Formula, Symmetry, System, Functional, Remark, Isotropic hyperfine parameter a for ²⁷Al [MHz], ²⁷Al dipolar hyperfine coupling b (A∥ = a_iso + 2b) [MHz]
wurtzite AlN, "P6₃mc, No. 186", "V_Al-Mg_Al, charge 0, spin 1, about Cs symmetry, nucleus: Al with 4 N at 1.83 to 1.89 Å, 1.89 Å from the atom with the most spin, mean of 2 alike", PBEsol on HSE06 geometries, the ground state is unsure; may be spin-contaminated; the isotropic part lacks core polarization, -11.8, 0.54